DFT results

Formula & Symmetry & System & Functional & Remark & Result \\
\hline
Sn3GeO8 & Pmmm & +1.5% shear strain between [001] and [010] & PET-OMat-S (machine-learned potential) & - & energy relative to the unstrained cell 0.263 meV/atom; shear stress 0.542 GPa \\
ScInGa2O6 & R3 & +1.5% biaxial strain in the (0001) plane & DFT (PBEsol) & - & energy relative to the unstrained cell 5.244 meV/atom; mean in-plane stress, positive in tension 5.582 GPa \\
TaNb5As3P3 & Cm & +1.2% shear strain between [010] and [001] & PET-OMat-S (machine-learned potential) & - & energy relative to the unstrained cell 1.239 meV/atom; shear stress 1.966 GPa \\
wurtzite BN & - & +1.5% biaxial strain in the (0001) plane & DFT (PBE) & - & energy relative to the unstrained cell 8.417 meV/atom; mean in-plane stress, positive in tension 14.55 GPa \\
Mo4GaSe8 & F-43m & -1.6% biaxial strain in the (001) plane & PET-OMat-S (machine-learned potential) & - & energy relative to the unstrained cell 4.949 meV/atom; mean in-plane stress, positive in tension -2.469 GPa \\
MgZnO2 & R-3m & +1.2% shear strain between [11-20] and [1-100] & rigid-ion Morse (force field) & - & energy relative to the unstrained cell 0.450 meV/atom; shear stress 1.292 GPa \\
Si2GeN4 & P1 & +1% uniaxial strain along [010], other dimensions held & GFN1-xTB (tight binding) & - & energy relative to the unstrained cell 0.906 meV/atom; uniaxial stress, positive in tension 2.572 GPa \\
KSrFe4As4 & C2/m & +1% uniaxial strain along [001] & SevenNet-0 (machine-learned potential) & - & energy relative to the unstrained cell 0.463 meV/atom; uniaxial stress, positive in tension 0.795 GPa \\
SnGeSi6 & Pm & +1.5% uniaxial strain along [010] & DFT (PBEsol) & - & energy relative to the unstrained cell 2.015 meV/atom; uniaxial stress, positive in tension 1.950 GPa \\
Ge2SiN4 & Cc & -1.5% biaxial strain in the (010) plane & SevenNet-0 (machine-learned potential) & - & energy relative to the unstrained cell 6.295 meV/atom; mean in-plane stress, positive in tension -6.304 GPa \\
CdI2-type SnSe2 & - & +3% biaxial strain in the (0001) plane, other dimensions held & rev-vdW-DF2 & - & energy relative to the unstrained cell 17.01 meV/atom; mean in-plane stress, positive in tension 3.102 GPa \\
Cd2Zn2Se3Te & Pmm2 & +3.6% shear strain between [001] and [010] & PET-MAD-S 1.6 (machine-learned potential) & - & energy relative to the unstrained cell 2.918 meV/atom; shear stress 0.953 GPa \\
TiSn3Se8 & C2/m & -1% biaxial strain in the (100) plane & PBE+D3(BJ) & - & energy relative to the unstrained cell 1.711 meV/atom; mean in-plane stress, positive in tension -0.989 GPa \\
IrPt7 & Cmmm & -1.5% biaxial strain in the (001) plane & PET-OMat-S (machine-learned potential) & - & energy relative to the unstrained cell 4.511 meV/atom; mean in-plane stress, positive in tension -3.207 GPa \\
Ta2O5 & Pmmn & +1.5% biaxial strain in the (001) plane & DFT (LDA) & doubtful: it includes the strain energy of another functional's geometry & energy relative to the unstrained cell 15.85 meV/atom \\
Sr2RuNbO6 & P4/mmm & -4.5% biaxial strain in the (001) plane, other dimensions held & MACE-MPA-0 (machine-learned potential) & - & energy relative to the unstrained cell 72.68 meV/atom; mean in-plane stress, positive in tension -22.12 GPa \\